Calculated properties

Calculations on Cu2ZnGeTe2Se2 (space group Fmm2) with AM05 (remark: doubtful: it includes the strain energy of another functional's geometry) yield an energy of mixing from Cu2ZnGeTe4 and Cu2ZnGeSe4 in the I-42m structure of 17.69 meV/atom.